tetragonal RhLaSrO4 (space group I4mm, #107) | r²SCAN | ωp: 0.53 eV | root-mean-square Fermi velocity: 1.91 ×10⁵ m/s | product of resistivity and mean free path: 399 ×10⁻¹⁶ Ω m² | min. plasma freq.: 0.10 eV | Drude plasma energy (maximum over directions): 0.65 eV | ρ × λ (best axis): 276 ×10⁻¹⁶ Ω m²
full-Heusler InMnCu2 | r²SCAN | ωp: 7.17 eV | root-mean-square Fermi velocity: 9.16 ×10⁵ m/s | product of resistivity and mean free path: 9.79 ×10⁻¹⁶ Ω m² | degree of spin polarization of the current: 53 %
orthorhombic Ni2MgSr2 (space group Immm, #71) | r²SCAN | ωp: 3.82 eV | root-mean-square Fermi velocity: 4.99 ×10⁵ m/s | product of resistivity and mean free path: 17.8 ×10⁻¹⁶ Ω m² | min. plasma freq.: 3.11 eV | Drude plasma energy (maximum over directions): 4.23 eV | ρ × λ (best axis): 14.7 ×10⁻¹⁶ Ω m²
La2O (space group P4/mmm) | r²SCAN | ωp: 5.21 eV | root-mean-square Fermi velocity: 4.86 ×10⁵ m/s | product of resistivity and mean free path: 9.62 ×10⁻¹⁶ Ω m² | min. plasma freq.: 5.13 eV | Drude plasma energy (maximum over directions): 5.37 eV | ρ × λ (best axis): 9.57 ×10⁻¹⁶ Ω m²
orthorhombic Cu2SbAs (space group Amm2, #38) | r²SCAN | ωp: 5.96 eV | root-mean-square Fermi velocity: 8.27 ×10⁵ m/s | product of resistivity and mean free path: 12.8 ×10⁻¹⁶ Ω m² | min. plasma freq.: 3.00 eV | Drude plasma energy (maximum over directions): 7.64 eV | ρ × λ (best axis): 8.30 ×10⁻¹⁶ Ω m²
Sc8Fe2Al (space group C2/m) | r²SCAN | ωp: 1.36 eV | root-mean-square Fermi velocity: 1.57 ×10⁵ m/s | product of resistivity and mean free path: 45.2 ×10⁻¹⁶ Ω m² | min. plasma freq.: 1.31 eV | Drude plasma energy (maximum over directions): 1.46 eV | ρ × λ (best axis): 42.8 ×10⁻¹⁶ Ω m²
tetragonal Ga2PdNiLa (space group P4/nmm, #129) | r²SCAN | ωp: 4.04 eV | root-mean-square Fermi velocity: 3.61 ×10⁵ m/s | product of resistivity and mean free path: 12.0 ×10⁻¹⁶ Ω m² | min. plasma freq.: 2.76 eV | Drude plasma energy (maximum over directions): 4.54 eV | ρ × λ (best axis): 9.32 ×10⁻¹⁶ Ω m²
tetragonal AuAgPd (space group I4mm, #107) | r²SCAN | ωp: 7.06 eV | root-mean-square Fermi velocity: 9.36 ×10⁵ m/s | product of resistivity and mean free path: 9.80 ×10⁻¹⁶ Ω m² | min. plasma freq.: 6.67 eV | Drude plasma energy (maximum over directions): 7.25 eV | ρ × λ (best axis): 8.82 ×10⁻¹⁶ Ω m²
orthorhombic AlGa2Sc2 (space group Fdd2, #43) | r²SCAN | ωp: 3.26 eV | root-mean-square Fermi velocity: 3.35 ×10⁵ m/s | product of resistivity and mean free path: 16.7 ×10⁻¹⁶ Ω m² | min. plasma freq.: 2.39 eV | Drude plasma energy (maximum over directions): 3.81 eV | ρ × λ (best axis): 12.9 ×10⁻¹⁶ Ω m²
orthorhombic BiBa2GeS5 (space group Cmc2_1, #36) | r2SCAN+rVV10 | ωp: 2.35 eV | root-mean-square Fermi velocity: 12.1 ×10⁵ m/s | product of resistivity and mean free path: 107 ×10⁻¹⁶ Ω m² | min. plasma freq.: 0.07 eV | Drude plasma energy (maximum over directions): 4.07 eV | ρ × λ (best axis): 35.8 ×10⁻¹⁶ Ω m²
rhombohedral In2AgMg4Ba (space group R-3m, #166) | r²SCAN | ωp: 3.69 eV | root-mean-square Fermi velocity: 6.57 ×10⁵ m/s | product of resistivity and mean free path: 25.0 ×10⁻¹⁶ Ω m² | min. plasma freq.: 2.87 eV | Drude plasma energy (maximum over directions): 4.04 eV | ρ × λ (best axis): 21.3 ×10⁻¹⁶ Ω m²
monoclinic La6Sb2As3Te (space group C2/m, #12) | r2SCAN+rVV10 | ωp: 2.66 eV | root-mean-square Fermi velocity: 6.17 ×10⁵ m/s | product of resistivity and mean free path: 43.4 ×10⁻¹⁶ Ω m² | min. plasma freq.: 2.50 eV | Drude plasma energy (maximum over directions): 2.78 eV | ρ × λ (best axis): 39.2 ×10⁻¹⁶ Ω m²
cubic AlPdIrZr (space group F-43m, #216) | r²SCAN | ωp: 4.73 eV | root-mean-square Fermi velocity: 5.30 ×10⁵ m/s | product of resistivity and mean free path: 12.0 ×10⁻¹⁶ Ω m²
hexagonal Co4YB (space group P6/mmm, #191) | r²SCAN | ωp: 3.29 eV | root-mean-square Fermi velocity: 3.01 ×10⁵ m/s | product of resistivity and mean free path: 16.2 ×10⁻¹⁶ Ω m² | min. plasma freq.: 2.86 eV | Drude plasma energy (maximum over directions): 4.03 eV | ρ × λ (best axis): 14.4 ×10⁻¹⁶ Ω m²
orthorhombic InYbRbSe3 (space group Cmcm, #63) | r2SCAN+rVV10 | ωp: 1.19 eV | root-mean-square Fermi velocity: 1.60 ×10⁵ m/s | product of resistivity and mean free path: 106 ×10⁻¹⁶ Ω m² | min. plasma freq.: 0.37 eV | Drude plasma energy (maximum over directions): 1.74 eV | ρ × λ (best axis): 47.2 ×10⁻¹⁶ Ω m²
W2RhB2 (space group Immm) | r²SCAN | ωp: 4.34 eV | root-mean-square Fermi velocity: 4.99 ×10⁵ m/s | product of resistivity and mean free path: 13.6 ×10⁻¹⁶ Ω m² | min. plasma freq.: 3.51 eV | Drude plasma energy (maximum over directions): 5.20 eV | ρ × λ (best axis): 9.98 ×10⁻¹⁶ Ω m²